First-principles data

Compound & Space group & Theory & Plasma frequency [eV] & Rms Fermi velocity [×10⁵ m/s] & Resistivity times mean free path [×10⁻¹⁶ Ω m²] & Lowest plasma frequency [eV] & Highest plasma frequency [eV] & Resistivity times mean free path along best axis [×10⁻¹⁶ Ω m²] \\
\hline
tetragonal PdRh₂Sc₃ & P4/mmm, #123 & r2SCAN meta-GGA & 4.92 & 6.15 & 13.2 & 3.91 & 6.47 & 8.60 \\